First-principles data

## OH-terminated amorphous SiO<sub>2</sub> (4.1 OH nm⁻²), H2O adsorbed on a full inhibitor layer of 2,2,6,6-tetramethyl-3,5-heptanedione (enol) (bound by Hthd + OH* → C11H19O2* + H2O; 1.4 per nm²), 1.45 nm² of surface per supercell
transition-state theory on HSE06-D3(BJ)//r2SCAN+rVV10 results
remark: r2SCAN+rVV10 missed its lab check on layers' densities and losses; one patch of a glass that a learned potential made; the reference surface relaxed to a lower form; the slab has a lower form
activation energy of non-dissociative desorption at 250 °C (Arrhenius): 0.25 eV
log10 of the molecular desorption rate constant in s⁻¹ at 150 °C: 12.4
log10 of the molecular desorption rate constant in s⁻¹ at 250 °C: 12.9

## a free-standing (101) film of 8 cation layers cut from polar orthorhombic (Pca21) Hf0.5Zr0.5O2, polar axis c, Hf and Zr in alternate planes, 1×2 cell, with 1 × (OH⁻ added on the positive face and H⁺ added on the negative face) per 74 Å² cell
r2SCAN+rVV10 results
remark: not checked against measurements; sensitive to the arrangement of H
vacuum level on the side the polarization points toward minus that on the opposite side: -0.70 eV
IE shift vs. bare film (from bulk E<sub>v</sub>, avg. of both faces): -0.13 eV

## OH-terminated amorphous HfO<sub>2</sub> (6.7 OH nm⁻²), reaction [C6H5N]H* + Hf(NEtMe)4 → [C6H5N]Hf(NEtMe)3* + HNEtMe (Hf(NEtMe)4 = tetrakis(ethylmethylamido)hafnium) at a full inhibitor layer of aniline (bound by aniline + OH* → C6H6N* + H2O; 4.2 per nm²), less one molecule per cell,, 1.19 nm² of surface per supercell
rev-vdW-DF2//r2SCAN+rVV10 results
remark: not checked against measurements; crowded by its periodic images; one patch of a glass that a learned potential made
energy barrier with respect to the adsorbed state: 1.07 eV

## OH-terminated amorphous InGaZnO<sub>4</sub> (6.9 OH nm⁻²), reaction [C4H9S]* + Ru(tmm)(CO)3 → [C4H9S]Ru(tmm)(CO)2* + CO (Ru(tmm)(CO)3 = tricarbonyl(trimethylenemethane)ruthenium) at a full inhibitor layer of butanethiol (bound by BuSH + OH* → C4H9S* + H2O; 5.2 per nm²), less one molecule per cell,, supercell area 1.16 nm², p<sub>gas</sub> = 10 Pa
transition-state theory on r2SCAN+rVV10 results
remark: not checked against measurements; an unconfirmed saddle; one patch of a glass that a learned potential made; the slab has a lower form; with estimated vibrations
Arrhenius activation energy referenced to the adsorbed state at 250 °C: 2.13 eV
log10 of the pre-exponential factor for the reaction from the adsorbed state in s⁻¹ at 250 °C: 12.9
log k (base 10, k in s⁻¹) for the surface reaction from the adsorbed state at 250 °C: -7.7
log10 of the rate constant of the reverse reaction in s⁻¹ at 250 °C: 9.2
log10 of the reactive sticking probability at 250 °C: -21.6